{"compound": "fcc Cu Σ19(331)[11̄0] STGB containing a solute W atom", "system": "solute coverage of one atom per 1.11 nm²", "method": "r2SCAN meta-GGA", "remark": "not checked against measurements", "free surface segregation energy E_seg (bulk Cu substitutional reference, most stable site on either fracture surface, exothermic negative) [eV]": -0.17}